First-principles data

α-gallium oxide (R-3c), Fe_Ga center by DFT-HSE06 (remark: less sure for a partly filled d or f shell; the host's gap may be too narrow; this method missed its lab check) => trap level E_t − E_v (0/-1) 3.87 eV, trap depth E_c − E_t (0/-1) 0.77 eV; vs observed: Ga2O3 (β, C2/m): defect level below the conduction band 0.8 eV (single crystal, for Fe, acceptor, Fe on Ga site, E2 electron trap, approximate)